DFT results

TiNbO$_4$ (I$\bar{4}$m2) by r2SCAN meta-GGA (remark: the magnetic order is undecided) -> net moment 0.1 μB/atom
Bi2ZrTiO7 (P41) by HSEsol -> net moment 0.0 μB/atom
HfPo$_2$Te$_3$ (Cmcm) by vdW-DF3-opt2 -> net moment 0.0 μB/atom
CeZr$_2$GeO$_8$ (I$\bar{4}$2m) by r2SCAN meta-GGA -> net moment 0.0 μB/atom
Cu$_2$HgSiTe$_3$Se (Cm) by r²SCAN+rVV10 -> net moment 0.0 μB/atom
MgCdInAsSe2 (P3m1) by r2SCAN meta-GGA -> net moment 0.0 μB/atom
CoPt$_2$ (P$\bar{3}$m1) by r2SCAN meta-GGA -> net moment 0.0 μB/atom
Hf3ZrBe2Ge2Te2 (P-6m2) by r²SCAN+rVV10 -> net moment 0.0 μB/atom